| Formula | Symmetry | experimental value | Theory | Heat of formation [eV per atom] |
|---|---|---|---|---|
| zinc aluminate spinel | Fd-3m, no. 227 | formation enthalpy -493.6 kcal/mol (gahnite, 298 K) | r²SCAN+rVV10 | -2.9 |
| Li2NiO2 | Immm | - | DFT (r2SCAN) | -1.7 |
| BaTi2As2O | P4/mmm, no. 123 | - | DFT (r2SCAN) | -1.8 |
| Ba2TaS4 | I4/mmm, no. 139 | - | r²SCAN+rVV10 | -1.9 |
| α-cadmium diphosphide | - | - | hybrid DFT (HSE06) | -0.2 |
| TaAlGe | Fdd2, no. 43 | - | DFT (r2SCAN) | -0.3 |
| DyMoO4Br | P-1, no. 2 | - | hybrid DFT (HSE06) | -2.5 |
| ZrSb | P6_3/mmc, no. 194 | - | DFT (r2SCAN) | -0.8 |
| Ag2CdGeTe4 | I-4, no. 82 | - | hybrid DFT (HSE06) | -0.3 |
| CoIr4 | I4/m | - | DFT (r2SCAN) | 0.0 |
| Rh4SnSb | Pmc2_1, no. 26 | - | DFT (r2SCAN) | -0.4 |
| TbGaI | P-3m1, no. 164 | - | r²SCAN+D4 | -1.2 |